TM run on BiCaO2I in Cmcm, (110)-oriented surface, thickness t = 20.9 Å (remark: doubtful: it includes the strain energy of another functional's geometry) finished: surface energy = 0.75 J/m^2
HISS run on CdAs2 in P4_12_12, (001)-oriented surface, thickness t = 15.4 Å (remark: doubtful: it includes the strain energy of another functional's geometry) finished: surface energy = 0.36 J/m^2
DFT-HSE06 run on CoTi3S6 in R-3, (11-20)-oriented surface, thickness t = 5.7 Å (remark: doubtful: it includes the strain energy of another functional's geometry) finished: surface energy = 0.62 J/m^2
SevenNet-0+D3(BJ) (machine-learned potential) run on ReSrF6 in Fm-3m, (110)-oriented surface, thickness t = 9.2 Å finished: surface energy = 0.55 J/m^2
DFT-HSE06 run on Zn3Cd2S2Te3 in R3m, (11-20)-oriented surface, thickness t = 6.3 Å finished: surface energy = 0.25 J/m^2
MACE-MPA-0 (machine-learned potential) run on Zn3Cd2S4Se in I-4m2, (100)-oriented surface, thickness t = 7.9 Å finished: surface energy = 0.34 J/m^2
HSE03 run on Ni3Si in I4/mmm, (100)-oriented surface, thickness t = 7.0 Å (remark: doubtful: it includes the strain energy of another functional's geometry) finished: surface energy = 2.10 J/m^2
DFT-r2SCAN run on RhTaBaO6 in P312, (11-20)-oriented surface, thickness t = 10.5 Å finished: surface energy = 0.63 J/m^2
PET-MAD-S 1.6 (machine-learned potential) run on Zn2Cd2KAs3 in R-3m, (11-20)-oriented surface, thickness t = 4.2 Å finished: surface energy = 0.45 J/m^2
DFT-PBEsol run on BaMg2Ag2Ga2 in R-3m, (10-11) surface, 11.6 Å film finished: surface energy = 1.03 J/m^2
PET-MAD-S 1.6 (machine-learned potential) run on In3Y4Mg in I4/mmm, (100)-oriented surface, thickness t = 5.2 Å finished: surface energy = 1.00 J/m^2
HISS run on LaAgF4 in P4/mmm, (101) surface, 13.2 Å film (remark: doubtful: it includes the strain energy of another functional's geometry) finished: surface energy = 0.36 J/m^2
DFT-HSE06 run on ramsdellite TiO2 in Pnma, (100)-oriented surface, thickness t = 4.7 Å (remark: doubtful: it includes the strain energy of another functional's geometry) finished: surface energy = 0.52 J/m^2 [experimental value: TiO2 (rutile, P42/mnm): mean surface energy = 2.2 J/m² (surface enthalpy)]
optB88-vdW run on Cd2SPo in I-42d, (110)-oriented surface, thickness t = 4.4 Å (remark: doubtful: it includes the strain energy of another functional's geometry) finished: surface energy = 0.37 J/m^2
DFT-PBEsol run on stannite CdCu2GeS4, (100)-oriented surface, thickness t = 13.6 Å finished: surface energy = 0.85 J/m^2
vdW-DF-C09 run on scheelite WCaO4, (101)-oriented surface, thickness t = 14.2 Å (remark: doubtful: it includes the strain energy of another functional's geometry) finished: surface energy = 0.93 J/m^2